Simulation summary

(100) 180° DW in polar Pca21-phase HfO₂, with the tetragonal pattern kept and the polar layers in register, at +1% biaxial strain across the polar axis
functional: r²SCAN+rVV10
remark: not checked against measurements
domain wall formation energy per unit area: 249.4 mJ/m²
domain-wall migration barrier for a one-step shift of the whole wall, with O staying in its cation tetrahedron: 121.5 mJ/m²
E_crit for rigid DW motion (0 K, O remaining in its cation tetrahedron): 14 MV/cm
difference in polarization between the two sides of the wall, O staying in its cation tetrahedron: 101.3 μC/cm2
expansion normal to the domain wall: 4 pm

(100) 180° DW in polar Pca21-phase ZrO₂, with the tetragonal pattern kept and the polar layers in register, at +1% biaxial strain across the polar axis
functional: r2SCAN meta-GGA
remark: not checked against measurements
domain wall formation energy per unit area: 165.6 mJ/m²
domain-wall migration barrier for a one-step shift of the whole wall, with O staying in its cation tetrahedron: 73.7 mJ/m²
difference in polarization between the two sides of the wall, O staying in its cation tetrahedron: 94.6 μC/cm2